When interstitial palladium in cubic Ta (space group Im-3m, #229) is calculated with r2SCAN, the Bader charge of Pd is -1.48 e, the magnetic moment of Pd is 0 μB, the relaxation volume is 23.8 Å³ and the shortest Pd-Ta distance is 2.33 Å. When a surface Pd atom (bonded to 9 Pd, and to C and W of the adsorbate; level with the adsorbate-free surface's top heavy atom) beside reacted W(CO)6 (split into C5O5W (on Pd) and CO (on Pd)) on bare Pd(111) (coverage 0.95 per nm²) is calculated with r²SCAN on r²SCAN+rVV10 geometries (remark: other products may be lower), the Bader charge of Pd (ground state) is -0.08 e and the Bader charge of Pd (with the core hole, counting its charge) is 0.11 e. When palladium diffusion by exchange with a vacancy in orthorhombic IrSi (space group Pnma, #62) (Ir sublattice, paired with V_Ir, lattice parameters b < a < c) is calculated with r2SCAN, the Bader charge of Pd (in the lowest state) is -0.55 e, the magnetic moment of Pd (in the lowest state) is 0 μB, the relaxation volume (in the lowest state) is -3.1 Å³, the shortest Pd-Si distance (in the lowest state) is 2.43 Å and the shortest Pd-Ir distance (in the lowest state) is 2.80 Å. When an extra Pd atom in amorphous Ti42Si8N50 (relaxed from the largest voids, mean over sites) is calculated with r2SCAN (remark: a learned potential made the glass), the Bader charge of Pd (at rest) is -0.61 e, the Bader volume of Pd (at rest) is 21.2 Å³, the magnetic moment of Pd (at rest) is 0 μB and the distance from Pd to its nearest atom (at rest) is 2.27 Å. We ran r2SCAN on interstitial palladium in tetragonal MoSi₂ (space group I4/mmm, #139) and found that its Bader charge of Pd is -2.40 e, its magnetic moment of Pd is 0 μB, its relaxation volume is 25.5 Å³, its shortest Pd-Si distance is 2.17 Å and its shortest Pd-Mo distance is 2.66 Å. When palladium diffusion by exchange with a vacancy in cubic TaC (space group Fm-3m, #225) (C-site substitutional–vacancy pair, vacancy also on the C site) is calculated with r2SCAN, the Bader charge of Pd (at the transition state) is -0.98 e, the magnetic moment of Pd (at the transition state) is 0 μB, the relaxation volume (at the transition state) is 17.1 Å³, the shortest Pd-C distance (at the transition state) is 2.08 Å and the shortest Pd-Ta distance (at the transition state) is 2.45 Å. We ran r2SCAN on Pd migration by the vacancy mechanism in RuSi (space group Pm-3m) (on Si's site, paired with a vacancy of Si) and found that its Bader charge of Pd (at the transition state) is -0.22 e, its magnetic moment of Pd (at the transition state) is 0 μB, its relaxation volume (at the transition state) is 5.8 Å³ and its shortest Pd-Ru distance (at the transition state) is 2.40 Å.